DFT results

formula & symmetry & system & functional & result & lab value \\
\hline
VY6O12 & R-3, no. 148 & - & DFT (r2SCAN) & crystal density 5.17 g/cc; decomposition energy (negative if stable) 99 meV/atom; cohesive energy of the solid 6.83 eV atom⁻¹; electronic DOS g(EF) 0.45 per eV per atom & - \\
TiO2 & P3221, no. 154 & - & hybrid DFT (HSE06) & theoretical Eg 5.24 eV & TiO2 (anatase, I41/amd): band gap = 3.2 eV (bulk value) \\
Re3U2Si5 & P4/mnc, no. 128 & - & DFT (r2SCAN) & net spin moment 0.00 μ_B/atom & - \\
Ni3Fe4(1 0 7) surface & I4/mmm, no. 139 & - & DFT (r2SCAN) & WF 4.86 eV & - \\
AgBaTeF & P4/nmm, no. 129 & - & r2SCAN+rVV10 & formation energy -2.21 eV atom⁻¹ & - \\
ZnCa4O5 & R-3m, no. 166 & - & r2SCAN+U, scaled to measurement & photoluminescence (PL) emission energy of divalent manganese from r2SCAN with a Hubbard U correction 1.68 eV & - \\
SrAl2Si2 & P-3m1 & - & DFT (r2SCAN) & volume per atom 22.6 Å³/atom & - \\
AsTe2 & C2/m & - & r2SCAN+D4 & E_exf 16.0 meV/Å² & - \\
Pb7Rb24GeF48 & P1, no. 1 & - & DFT (r2SCAN) & formation energy -2.75 eV atom⁻¹ & - \\
VSb3C8N8H20F24 & P1, no. 1 & - & r2SCAN+rVV10 & theoretical Eg 3.48 eV & - \\
L10 TiGa & P4/mmm & - & DFT (r2SCAN) & modulus of rigidity 81 GPa; Young's modulus of elasticity 201 GPa & - \\
Nb3HfC4 & Pm-3m, no. 221 & - & DFT (r2SCAN) & net spin moment 0.00 μ_B/atom & - \\
CeMgNi4 & F-43m & (100) surface & DFT (r2SCAN) & meta-GGA (r2SCAN) adsorption energy for *H -0.80 eV; meta-GGA (r2SCAN) adsorption energy for *S -2.99 eV; E_ads(H) − E_ads(S) (r2SCAN) 2.19 eV & - \\
BeHg2Te3 & Cmc21, no. 36 & - & DFT (r2SCAN) & net spin moment 0.00 μ_B/atom & - \\
AlAg2Pd2(1 1 0) surface & I4/mmm, no. 139 & - & DFT (PBEsol) & WF 4.58 eV & - \\
CdSr2SbP & Cmc21, no. 36 & - & DFT (r2SCAN) & formation energy -1.06 eV atom⁻¹ & - \\